{"compound": "tetragonal perovskite lead titanate", "method": "r2SCAN", "Fröhlich polaron binding energy E_p (hole) [meV]": 104, "Fröhlich binding energy for electrons [meV]": 158}
{"compound": "W3MoSe8", "space_group": "P-6m2", "method": "r2SCAN", "Fröhlich polaron binding energy E_p (hole) [meV]": 1, "Fröhlich binding energy for electrons [meV]": 1}
{"compound": "Ga7AlSb8", "space_group": "F-43m", "method": "r2SCAN", "Fröhlich polaron binding energy E_p (hole) [meV]": 2, "Fröhlich binding energy for electrons [meV]": 1}
{"compound": "beta-germanium nitride", "method": "r2SCAN", "Fröhlich polaron binding energy E_p (hole) [meV]": 240, "Fröhlich binding energy for electrons [meV]": 57}